compound; symmetry; theory; remark; direct absorption onset at α = 1 μm⁻¹ [eV]; calculated onset–gap separation (E_onset − E_gap) [eV]; direct absorption onset at α = 10 μm⁻¹ [eV]; α at 589 nm (direct transitions only) [per μm]; ideal PCE at 0.5 μm absorber thickness (direct transitions only) [%]
monoclinic SrAg2NiF6; No. 14; r²SCAN+U shifted to the HSE06 gap; -; 4.80; 0.81; 6.76; 0.00; 0.0
orthorhombic RbSr2BiO5; No. 71; r²SCAN shifted to the HSE06 gap; -; 3.48; 0.68; 3.93; 0.00; 1.7
Rb2V3Cl8; C2/m; r²SCAN+U+rVV10 shifted to the HSE06 gap; -; 4.45; 0.33; 6.86; 0.00; 0.0
tetragonal Li2LaPrO2Se2; No. 99; r²SCAN shifted to the HSE06 gap; 4f levels left out; 4.21; 0.61; 4.57; 0.00; 0.1
triclinic K2Mg(H2P2O7)2·2H2O; No. 2; r²SCAN shifted to the HSE06 gap; -; 8.22; 0.86; 9.19; 0.00; 0.0
orthorhombic CsTl2AgBr4; No. 63; r²SCAN+rVV10 shifted to the HSE06 gap; -; 3.38; 0.08; 4.05; 0.00; 1.6
monoclinic Y2MgNiO6; No. 14; r²SCAN+U shifted to the HSE06 gap; -; 3.22; 0.22; 3.33; 0.00; 2.5
orthorhombic LaBiO3; No. 62; r²SCAN shifted to the HSE06 gap; -; 4.28; 0.43; 4.46; 0.00; 0.0
monoclinic PuOF2; No. 15; r²SCAN shifted to the HSE06 gap; -; 2.80; 0.02; 3.11; 0.00; 6.9
Rb2BiHBr6; Cm; r²SCAN shifted to the HSE06 gap + spin-orbit coupling; -; 3.34; 0.24; 3.37; 0.00; 1.9
trigonal Pb2(BO3)Br; No. 150; r²SCAN shifted to the HSE06 gap + spin-orbit coupling; -; 4.00; 0.09; 4.21; 0.00; 0.0
orthorhombic Na2TlLaF8; No. 47; r²SCAN shifted to the HSE06 gap; -; 5.29; 0.28; 5.70; 0.00; 0.0
rhombohedral Ba4ScWReO12; No. 160; r²SCAN shifted to the HSE06 gap; -; 3.49; 0.23; 3.74; 0.00; 1.6
rhombohedral La3EuZr4O14; No. 166; r²SCAN shifted to the HSE06 gap; -; 3.09; 0.06; 7.47; 0.00; 2.5
trigonal Mg2SnBr6; No. 162; r²SCAN+rVV10 shifted to the HSE06 gap; -; 3.70; 0.09; 4.30; 0.00; 0.6
rhombohedral SiP2S6; No. 146; r²SCAN+rVV10 shifted to the HSE06 gap; -; 2.82; 0.26; 3.21; 0.00; 5.8